Calculated properties

r2SCAN+rVV10 predicts that the reaction Ge-H* + Hf(NMe2)4 → Ge-Hf(NMe2)3* + HNMe2 (ligand exchange on a hydrogen-ended surface) on Ge(111) with one H atom bonded to every first-layer Ge atom (1.25 nm² simulation cell) (remark: not checked against measurements) has an activation barrier (from the adsorbed state) of 0.36 eV, a transition-state energy (relative to the separated reactants) of -0.25 eV, a reverse barrier (from the adsorbed products) of 0.60 eV and an overall barrier (largest rise from any state to a later one, desorption included) of 0.43 eV.